First-principles data

formula & space group & functional & polycrystalline transverse sound velocity [km s⁻¹] & Debye temperature Θ$_{D}$ from the average sound velocity [K] \\
\hline
ordered HfTe$_{1.5}$Se$_{2.5}$ & Pm & r²SCAN & 2.040 & 221.0 \\
Y$_{4}$Pt$_{6}$ZnPdCd$_{4}$ & Cm & PET-MAD-S 1.6 (machine-learned potential) & 1.758 & 216.7 \\